PBE run on hcp Al (P63/mmc), -2.4% biaxial strain in the (0001) plane (remark: doubtful) finished: energy relative to the unstrained cell = 10.38 meV/atom
r2SCAN run on 14H-SiC (P3m1), +0.8% uniaxial strain along [1-100] finished: energy relative to the unstrained cell = 0.977 meV/atom, uniaxial stress, positive in tension = 3.946 GPa